Computed values

crystal & space group & case & functional & result \\
\hline
Ti2Cd & I4/mmm & +1.6% biaxial strain in the (001) plane, other dimensions held & MACE-MPA-0 (machine-learned potential) & E$_{strained}$ − E$_{unstrained}$ 6.078 meV atom⁻¹; mean in-plane normal stress in the tension-positive convention 3.179 GPa \\
CsAu & Pm$\bar{3}$m, #221 & (110) plane strained biaxially by +0.8% & SevenNet-0+D3(BJ) (machine-learned potential) & E$_{strained}$ − E$_{unstrained}$ 0.405 meV atom⁻¹; mean in-plane normal stress in the tension-positive convention 0.206 GPa \\
GaAlN$_{2}$ & P4/mmm, #123 & uniaxial strain ∥ [001]: -1% & r²SCAN & E$_{strained}$ − E$_{unstrained}$ 0.900 meV atom⁻¹; uniaxial stress σ (positive in tension) -3.154 GPa \\
2H-Si & - & +3% biaxial (10$\bar{1}$0) strain at constant perpendicular cell length & r²SCAN & E$_{strained}$ − E$_{unstrained}$ 26.31 meV atom⁻¹; mean in-plane normal stress in the tension-positive convention 6.550 GPa \\
InAlP$_{2}$ & P$\bar{4}$m2, #115 & uniaxial strain ∥ [100]: -2.4% & GFN1-xTB (tight binding) & E$_{strained}$ − E$_{unstrained}$ 3.643 meV atom⁻¹; uniaxial stress σ (positive in tension) -2.087 GPa \\
sphalerite-type CdTe & - & uniaxial strain ∥ [110]: +2.4% & PBE+D4 & E$_{strained}$ − E$_{unstrained}$ 2.002 meV atom⁻¹; uniaxial stress σ (positive in tension) 0.821 GPa \\
α-Ta2C & P-3m1 & +1% uniaxial strain along [0001] & MACE-MPA-0 (machine-learned potential) & E$_{strained}$ − E$_{unstrained}$ 1.759 meV atom⁻¹; uniaxial stress σ (positive in tension) 4.063 GPa \\
zinc-blende CdS & F-43m & +2% biaxial strain in the (111) plane, other dimensions held & Stillinger-Weber (force field) & E$_{strained}$ − E$_{unstrained}$ 9.196 meV atom⁻¹; mean in-plane normal stress in the tension-positive convention 2.862 GPa \\